Computed values

When Cs2SnPbF6 (P4/mmm, tetragonal) is calculated with PBEsol, the energy of mixing ΔE_mix (reference states: CsPbF3 and CsSnF3, both in space group Pm-3m) is 0.250 meV per atom.